Cd3Hg3S4Se2 (Cm), -0.8% uniaxial strain along [100] / PBEsol / calculated E_gap 0.00 eV
CrTi₆C₄Zr (P6̄m2) / PBE / calculated E_gap 0.00 eV